PbSiC2 (P3m1); HSE06@PBE; calculated VBM–CBM gap: 1.5 eV
rock-salt SnTe (Fm-3m); LDA (remark: doubtful: the gap is so narrow that the bands may be crossed or inverted); calculated VBM–CBM gap: 0.1 eV; vs lab value: band gap = 0.18 eV
Rb2TeBr3Cl3 (Fmm2); GW (G0W0 from PBE); calculated VBM–CBM gap: 3.1 eV
SnPbGeSi₃N₈ (Pm); PBE; calculated VBM–CBM gap: 1.1 eV
4H-Au; LDA; calculated VBM–CBM gap: 0.0 eV; vs lab value: Au (phase not stated): band gap = 0 eV (a metal, no gap)
YSc₂In₂N₅ (Imm2); LDA; calculated VBM–CBM gap: 0.9 eV
Ti₄CN₃ (R3̄m), (112̄0) surface plane, film 7.5 angstroms in thickness; LDA; calculated VBM–CBM gap: 0.0 eV
GaAl₂As₃, (100) thin film, ~10 Å slab cut parallel to {110} of the cubic parent structure, with P occupying the outermost As sites; HSE06@PBE; calculated VBM–CBM gap: 1.6 eV
La2Al2I (P63/mmc), (11-20) surface, 8.7 Å film; PBEsol; calculated VBM–CBM gap: 0.0 eV
InGa₂ScN₄ (P3m1); HSE06; calculated VBM–CBM gap: 2.3 eV
ordered AuZn₀.₅Cd₀.₅ (P2/m); WC; calculated VBM–CBM gap: 0.0 eV
orthorhombic ZnGeN₂; GLLB-SC; calculated VBM–CBM gap: 2.7 eV; vs lab value: band gap = 3.3 eV (orthorhombic)
Zr₃Si₂GeN₈ (C2); PBEsol; calculated VBM–CBM gap: 1.6 eV
LaYNb2O8 (C2); HSE06@PBE; calculated VBM–CBM gap: 5.5 eV
MgCd₃S₂Se₂ (Cm), (010) surface plane, film 8.4 angstroms in thickness; PBEsol; calculated VBM–CBM gap: 1.8 eV
Ga₃TeSe₂, nanosheet; HSE06@PBE; calculated VBM–CBM gap: 2.4 eV